{"compound": "TiTaZn4", "space_group": "P4/mmm, no. 123", "method": "r²SCAN+SOC", "density of states within about 0.2 eV of the Fermi energy [states/eV per atom]": 0.433}